Task: estimate the r²SCAN+rVV10 result for the etch step (*O)2SiF2 + CF4(g) → (*O)SiF3 + *OCF3 (CF4 breaking the Si-O back bond; once the site has reacted with 1 HF) on α-cristobalite SiO2(101) with 4.9 single silanols per nm² (1.63 nm² cell).
Answer: Si-F distance at the transition state (a bond that the reaction forms) 1.71 Å, O-C distance at the transition state (a bond that the reaction forms) 2.47 Å, scissile F–C bond length in the transition structure 2.27 Å and scissile Si–O bond length in the transition structure 1.74 Å

Q: What does r²SCAN+rVV10 give for the etch step (*Si)3Si• + CH2F2(g) → (*Si)3SiF + CH2F(g) (the dangling bond taking F from CH2F2) on Si(111) with one F on each top Si atom (in-plane supercell area: 1.15 nm2) (remark: its electronic state is in doubt)?
A: The silicon-fluorine distance in the transition-state geometry, for the bond that forms is 1.80 Å, the F-C separation at the saddle point (bond broken in the reaction) is 1.72 Å and the ν_imag of the transition state (lower bound) is 661 cm^-1.